Q: What does r²SCAN give for eta-AuSn4 [Ccce] (started as Aea2)?
A: The density of states within about 0.2 eV of the Fermi level is 0.405 states/eV per atom and the energy relative to the Ccce structure is 0.000 meV/atom.